[r2SCAN] LiMgAlO3 in Imm2: average volume per atom = 8.3 Å3/atom
[PBEsol] Pb4MgS4Se in R-3m: average volume per atom = 24.6 Å3/atom